Computed values

1. Sc3HfRh4SbTe3 (space group P-42m), gap: HSE06, wavelength: 375, period: 100, width: 30, height: 150: Meep, on r²SCAN with the gap of HSE06 wire-grid extinction ratio at 375 nm 42.7 dB, wire-grid transmittance at 375 nm 62 %